substitutional Br impurity at a lattice site 0.7 Å beneath the (111) surface of Mo, Br relaxes off the site by rev-vdW-DF2 => Br height above the topmost atoms of the clean surface 1.25 angstrom, off-site relaxation distance of bromine 1.97 angstrom, shortest Br–Mo distance 2.75 angstrom, Br Bader charge -0.58 e, maximum displacement of the host atoms 0.19 angstrom